{"compound": "Hf4C3O(110) slab", "space_group": "Cmmm", "system": "outermost layer a half layer of CO, subsurface 2 Hf", "method": "r²SCAN", "E_surf [J/m2]": 2.65}
{"compound": "Ba3Sn2P4(10-1) slab", "space_group": "P21/c", "system": "outermost layer Sn, subsurface P", "method": "r2SCAN+rVV10", "E_surf [J/m2]": 0.56}
{"compound": "LaPdSnGe(001) slab", "space_group": "Cmcm", "system": "outermost layer LaPdSnGe, subsurface LaPdSnGe", "method": "r²SCAN", "E_surf [J/m2]": 0.90}
{"compound": "La5Ir4Sn10(110) slab", "space_group": "P4/mbm", "system": "outermost layer a half layer of La, subsurface 2 Sn", "method": "r²SCAN", "E_surf [J/m2]": 1.07}
{"compound": "V4Co5Sb5(120) slab", "space_group": "I-4", "system": "outermost layer V4Co5Sb5, subsurface V4Co5Sb5", "method": "r²SCAN", "E_surf [J/m2]": 1.82}
{"compound": "Ba3Fe2O6(103) slab", "space_group": "I4/mmm", "system": "outermost layer Ba, subsurface O", "method": "r2SCAN+U", "E_surf [J/m2]": 0.95}
{"compound": "TiB", "space_group": "Pnma", "system": "(001) surface, ending in B over Ti", "method": "r²SCAN", "E_surf [J/m2]": 3.05}
{"compound": "ordered Hg0.2Cd0.8O(010) slab", "space_group": "C2/m", "system": "outermost layer HgCd4O5, subsurface HgCd4O5", "method": "r²SCAN", "E_surf [J/m2]": 1.27}
{"compound": "SrAgBi(10-10) slab", "space_group": "P63/mmc", "system": "outermost layer Ag (out of AgBi), subsurface Bi (out of AgBi) and 2 Sr", "method": "r2SCAN+rVV10", "E_surf [J/m2]": 0.84}
{"compound": "Co4B6O13(100) slab", "space_group": "I-43m", "system": "outermost layer a half layer of B, subsurface 2 Co", "method": "r2SCAN+U", "E_surf [J/m2]": 1.88}
{"compound": "kotoite-type Cd3(BO3)2(001) slab", "system": "outermost layer Cd, subsurface 2 O", "method": "r²SCAN", "E_surf [J/m2]": 0.95}
{"compound": "delta′-NbN(10-11) slab", "system": "outermost layer a half layer of N, subsurface Nb", "method": "r²SCAN", "E_surf [J/m2]": 2.40}
{"compound": "alpha-Zr2O(PO4)2", "space_group": "C2/m", "system": "(20-1) surface, ending in O over O and P", "method": "r²SCAN", "E_surf [J/m2]": 0.73}
{"compound": "C8H6Br2Cl2CuN4(001) slab", "space_group": "P21/c", "system": "outermost layer H (out of NH), subsurface C, N (out of NH), H, C, C, Cl, NBr, C, CuH2, C, NBr, Cl, C, C, H, NH, C, C, NH and H", "method": "r2SCAN+rVV10", "E_surf [J/m2]": 0.16}
{"compound": "InGaO3", "space_group": "R-3", "system": "(0001) surface, ending in Ga over 3 O", "method": "r²SCAN", "E_surf [J/m2]": 1.24}
{"compound": "BaTe2F10", "space_group": "C2/c", "system": "(100) surface, ending in F over F and Te", "method": "r2SCAN+rVV10", "E_surf [J/m2]": 0.23}
{"compound": "Sr2VO(AsO4)2(010) slab", "space_group": "Cc", "system": "outermost layer 2 O, subsurface Sr and As", "method": "r2SCAN+U", "E_surf [J/m2]": 0.86}
{"compound": "Ba6BiSe4(100) slab", "space_group": "Cmcm", "system": "outermost layer Ba6BiSe4, subsurface Ba6BiSe4", "method": "r2SCAN+rVV10", "E_surf [J/m2]": 0.72}
{"compound": "LaNiP", "space_group": "P63/mmc", "system": "(10-10) surface, ending in half a plane of La over NiP", "method": "r²SCAN", "E_surf [J/m2]": 1.54}
{"compound": "La2(SO4)3(20-1) slab", "space_group": "C2/c", "system": "outermost layer a half layer of O, subsurface O, La, O, O, S, O, SO2, O, S, O, O, La, O, 2 O and O", "method": "r²SCAN", "E_surf [J/m2]": 0.46}
{"compound": "SrFeF5(001) slab", "space_group": "P21/c", "system": "outermost layer F, subsurface F and F", "method": "r2SCAN+U", "E_surf [J/m2]": 0.38}
{"compound": "TaIr2Ge2(031) slab", "space_group": "Pnnm", "system": "outermost layer Ir2Ge, subsurface Ta", "method": "r²SCAN", "E_surf [J/m2]": 1.63}
{"compound": "BaLaBi2S6(011) slab", "space_group": "P21/c", "system": "outermost layer S, subsurface S", "method": "r2SCAN+rVV10", "E_surf [J/m2]": 0.68}
{"compound": "Nb2Se9(1-10) slab", "space_group": "P-1", "system": "outermost layer Se, subsurface Se and Se", "method": "r2SCAN+rVV10", "E_surf [J/m2]": 0.18}
{"compound": "CaYCuTe3(10-1) slab", "space_group": "P21/m", "system": "outermost layer Ca, subsurface Te", "method": "r2SCAN+rVV10", "E_surf [J/m2]": 0.48}
{"compound": "Y2Ti2O7(111) slab", "space_group": "C2/m", "system": "outermost layer O, subsurface O and Y", "method": "r²SCAN", "E_surf [J/m2]": 1.04}
{"compound": "La2AgP2O(40-3) slab", "space_group": "C2/m", "system": "outermost layer P, subsurface O", "method": "r²SCAN", "E_surf [J/m2]": 0.74}
{"compound": "Hg3CdTe4", "space_group": "P-43m", "system": "(210) surface, ending in half a plane of Hg over 2 Te", "method": "r2SCAN+rVV10", "E_surf [J/m2]": 0.41}
{"compound": "Hf5N2(331) slab", "space_group": "C2/c", "system": "outermost layer a half layer of Hf5N2, subsurface Hf5N2", "method": "r²SCAN", "E_surf [J/m2]": 2.42}
{"compound": "Nb2NiP(100) slab", "space_group": "P21/m", "system": "outermost layer NiP, subsurface 2 Nb", "method": "r²SCAN", "E_surf [J/m2]": 2.31}
{"compound": "Cu2ZrF8", "space_group": "I222", "system": "(001) surface, ending in Cu over 2 F", "method": "r²SCAN", "E_surf [J/m2]": 0.56}
{"compound": "SrMnO3", "space_group": "C2221", "system": "(110) surface, ending in Sr over O", "method": "r2SCAN+U", "E_surf [J/m2]": 1.04}